DFT results

We ran LDA on the (110) surface of Mg2ZnS2Se (space group Cmc21) (6.0 Å film) and found that its ionization potential (IP) is 6.5 eV. When the Ga(Si) defect in tetragonal CeMo2CSi2 (space group P4/mmm, no. 123) (1 in 8) is calculated with SevenNet-l3i5 (machine-learned potential), the substitutional energy is 0.7 eV. When the As(O) defect (2-fold site) in monoclinic zinc tungstate (1 in 16) is calculated with PBEsol, the total spin moment per cell is 1 μ_B and the largest on-site spin moment is 0.296 μ_B. When the (11-20) surface of hexagonal iridium monoboride (space group P-6m2, no. 187) (7.5 Å film) is calculated with SOGGA, the D(E) averaged from about 0.2 eV below to about 0.2 eV above E_F is 0.478 states/eV per atom. We ran PET-OMat-S (machine-learned potential) on the Tl(In) defect (site 1 of 2) in tetragonal Ti2In5 (space group P4/mbm, no. 127) (1 in 20) and found that its substitutional energy is 0.5 eV. We ran PBEsol on monoclinic Al5N3As2 (space group C2, no. 5) and found that its cell volume per atom is 14 Å³/atom. We ran PBEsol on tetragonal V4WRu (space group P4/mmm, no. 123) and found that its bulk modulus is 248 GPa. When triclinic PbSnSTe (space group P-1, no. 2) is calculated with HSE06, the computed electronic gap between occupied and empty levels is 0.176 eV. We ran HISS on the (001) surface of In2Al (space group C2/c) (13.3 Å film) (remark: doubtful: it includes the strain energy of another functional's geometry) and found that its surface energy is 0.5 J/m2. When the Pb(Sr) defect (site 3 of 3) in tetragonal Sr7Bi3O2 (space group I4/mmm, no. 139) (1 in 14) is calculated with r2SCAN (remark: doubtful), the c lattice constant is 28.23 Å and the relative variation of the volume per atom is 0.057 %. We ran SevenNet-l3i5 (machine-learned potential) on the (010) surface of monoclinic In3GaPSb3 (space group Cm, no. 8) (11.1 Å film) and found that its surface energy is 0.4 J/m2. When the (100) surface of tetragonal AgCuAl2Te4 (space group I-42m, no. 121) (9.1 Å film) is calculated with r2SCAN, the surface energy is 0.8 J/m2. We ran rev-vdW-DF2 on rhombohedral Sb2S2Te (space group R-3m, no. 166) (remark: doubtful) and found that its directional harmonic mean hole mass ⟨1/m_h*⟩⁻¹ is 0.437 m_e. When the (100) surface of orthorhombic Rb5ClI4 (space group Immm, no. 71) (10.0 Å film) is calculated with rMS-RPBEl, the ionization potential (IP) is 5.3 eV. When Ta6VC7 (space group R-3m) is calculated with SCAN, the D(E) averaged from about 0.4 eV below to about 0.4 eV above E_F is 0.343 states/eV per atom. When the (10-10) surface of hexagonal TiIrP (space group P-62m, no. 189) (10.7 Å film) is calculated with r2SCAN, the nearest-neighbor distance averaged over all atoms is 2.398 Å, the film thickness measured between the outermost atomic centers is 9.487 Å and the minimum distance between any two atoms is 2.304 Å. When the (100) surface of tetragonal Zr3Se2 (space group I4/mmm, no. 139) (5.5 Å film) is calculated with PBEsol (remark: doubtful), the D(E) averaged from about 0.2 eV below to about 0.2 eV above E_F is 0.911 states/eV per atom. We ran HSE06 on the (10-10) surface of rhombohedral Cs2InBiI6 (space group R-3, no. 148) (7.7 Å film) and found that its nearest-neighbor distance averaged over all atoms is 3.218 Å, its film thickness measured between the outermost atomic centers is 8.766 Å and its minimum distance between any two atoms is 2.896 Å. When the (11-20) surface of trigonal CoCuSnBi (space group P3m1, no. 156) (8.1 Å film) is calculated with HSE12, the D(E) averaged from about 0.2 eV below to about 0.2 eV above E_F is 0.410 states/eV per atom. When HfTiRh2Si2 (space group Pmn21) is calculated with PET-OMat-S (machine-learned potential), the transverse sound velocity v_t of the polycrystalline aggregate is 3.059 km/s and the θ_D^el is 410.5 K. When orthorhombic AlZn5SeTe5 (space group Aem2, no. 39) (middle pair) is calculated with AM05 (remark: doubtful: it includes the strain energy of another functional's geometry), the pair interaction energy (negative = attractive) is 0.055 eV. When V substituting for Hf in CaLa2HfO6 (space group R3) (1 in 4) is calculated with PBEsol (remark: doubtful: two programs disagree under PBEsol), the substitutional energy is 3.6 eV. When triclinic W2OsTe4 (space group P-1, no. 2) is calculated with PBEsol, the cell volume per atom is 25 Å³/atom. When the (11-20) surface of rhombohedral RbCrSe2 (space group R-3m, no. 166) (7.6 Å film) is calculated with PBEsol, the EA is 3.1 eV. When the In(Ga) defect (next to 2 Ga and 1 Zn) in monoclinic Y3Zn2Ga4 (space group C2/m, no. 12) (1 in 12) is calculated with PBEsol, the D(E) averaged from about 0.4 eV below to about 0.4 eV above E_F is 0.498 states/eV per atom. When the Ca(Sr) defect (site 2 of 2) in monoclinic Sr2ZnAl3 (space group Cm, no. 8) (1 in 8) is calculated with r2SCAN, the substitutional energy is -0.1 eV. When CaZn3Ta4N4O8 (space group P-42m) is calculated with r2SCAN, the CBM effective mass is 0.23 m_e. When the (010) surface of orthorhombic HfIrAl2 (space group Cmcm, no. 63) (14.3 Å film) is calculated with HSE06, the D(E) averaged from about 0.2 eV below to about 0.2 eV above E_F is 0.217 states/eV per atom. When Hf2TiSnTe6S2 (space group P2/m) is calculated with rev-vdW-DF2, the cell volume per atom is 29 Å³/atom. We ran PBEsol on Nb2Mn3Ge (space group P63/mmc) and found that its ΔE_f is -0.3 eV/atom. When the neutral Vac(Mg) defect in tetragonal MgAl2Se4 (space group I-4, no. 82) (35-atom cell, from the pure elements) is calculated with r2SCAN, the energy of formation is 5.2 eV. When a (010)-oriented film of Mg2CuNiGe2 (about 12 Å thick ({001} on the underlying tetragonal axes), with Zn for the outermost Mg) is calculated with HSE06, the electron work function is 4.4 eV.